DFT results

| formula | case | theory | number of unpaired spins in charge state +1 | number of unpaired spins in charge state 0 | number of unpaired spins in charge state -2 |
|---|---|---|---|---|---|
| cubic Dy2O3 | O_i | r2SCAN with HSE06 band edges | 1 | 0.00 | 0.00 |